Simulation summary

| Formula | Space group | Functional | Bulk modulus [GPa] |
|---|---|---|---|
| MgIn2P2 | P63/mmc | PBEsol | 62 |
| orthorhombic CoPtNi2SiGe | Imm2, No. 44 | PET-OMat-S (machine-learned potential) | 186 |
| tetragonal Ag8Ge | I4/mmm, No. 139 | PET-OMat-S (machine-learned potential) | 84 |
| W2S3Se | P2/m | rev-vdW-DF2 | 57 |
| Ni12Zn3Ge | Im-3m | MACE-MPA-0 (machine-learned potential) | 164 |
| hexagonal Sc3Ru3Ge2Si | P-62m, No. 189 | SevenNet-0 (machine-learned potential) | 152 |
| monoclinic NaHClBr | Cm, No. 8 | PET-OMAD-S (machine-learned potential) | 13 |
| Ca2LaZn3 | P4/mmm | PBEsol | 40 |
| tetragonal Ba2SrMg | P4mm, No. 99 | PBEsol | 12 |
| monoclinic Ru2O5 | C2/m, No. 12 | MACE-MPA-0 (machine-learned potential) | 89 |
| orthorhombic LaCoPb2Si | Fmm2, No. 42 | PBEsol | 81 |
| tetragonal AgCd2AlSe4 | I-42m, No. 121 | PET-MAD-S 1.6 (machine-learned potential) | 51 |